Calculated properties

We ran DFT-r2SCAN on Al substituting for Pt (next to 3 Mg and 6 Sn) in MgPtSn (space group P-62m) (1 in 9) and found that its a is 7.449 Å, its c lattice constant is 3.624 Å, its mean dopant-site bond length (CN = 9) is 2.846 Å and its ΔV_atom/V_atom is 1.256 %. We ran DFT-HSE06 on a (11-20)-oriented surface of W2MoCrN4 (space group No. 187) (5.6 Å slab) and found that its electronic density of states near the Fermi level (within about 0.2 eV) is 0.243 states/eV per atom. When CuTa2O6 (space group No. 2) is calculated with rMS-RPBEl (remark: not the ground state), the max. atomic spin moment ms is 0.678 Bohr magnetons. When a neutral tellurium antisite on the selenium site in Pb6S3Se2Te (space group No. 164) (supercell size: 36 atoms) is calculated with DFT-HSE06, the average nearest-neighbor outward relaxation at the defect site is 0.100 Å and the max. displacement of host atoms is 0.104 Å.